First-principles data

With HSE06, we obtain for tin sesquioxide in No. 14 a ΔH_f of -1.5 eV per atom.
Calculations on Ca3Mg4Au4 intermetallic in No. 71 with r²SCAN yield a magnetic moment of 0.0 Bohr magnetons per atom.
With r²SCAN, we obtain for BaGa2O4 in P21/c a B_0 of 81 GPa.
Calculations on gallium titanium nitride (GaTi3N2) in No. 194 with r²SCAN yield a B_0 of 195 GPa.
Calculations on interstitial Al in Hg4BeSe5 in I-4 with r2SCAN+rVV10 yield a net spin moment change of the simulation cell after inserting one aluminum atom of 0.00 Bohr magnetons.
With r²SCAN, we obtain for the (1 1 1) surface plane of chromium boride (Cr5B6) in No. 65 a work function of 5.0 eV.
Calculations on Sc2Co3Si in P63/mmc with r²SCAN yield a magnetic moment of 0.0 Bohr magnetons per atom.
Calculations on SrAg2SiS4 in No. 121 with the study of doping limits (r2SCAN+rVV10, against HSE06's band edges) yield a Fermi-level limit for hole doping, measured upward from the top of the valence band of -0.99 eV and a CBM energy minus n-type Fermi-level pinning energy of 1.385 eV.
With r²SCAN, we obtain for magnesium titanium nitride (MgTi4N5) in No. 87 a surface energy γ of the lowest-energy face in its most stable termination of 1.45 J/m^2 and an electron work function for the energetically most favorable surface orientation and termination of 2.74 eV.
Calculations on lithium bismuth telluride (Li3BiTe3) in No. 148 with r2SCAN+rVV10 yield a shear modulus G of 15 GPa and a modulus of elasticity of 39 GPa.
With r²SCAN, we obtain for Hg15Cd16IrO16Se16 in No. 1 a B_0 of 58 GPa.
With r²SCAN, we obtain for Li2CdGeO4 in Pmn21 an ε_elec from r2SCAN of 3.30.
Calculations on Hf2Pd2Au intermetallic in No. 63 with r²SCAN yield a cell volume per atom of 18 Å3/atom.
Calculations on the (101) surface of Sr2GaN in Pnma with r²SCAN yield an E_surf of 0.6 J/m^2.
Calculations on Tb3Co2Ge4 in C2/m with r²SCAN yield a ΔH_f of -0.7 eV per atom.
Calculations on Ni7Cu2 in P-31m with r²SCAN yield a cell volume per atom of 11 Å3/atom.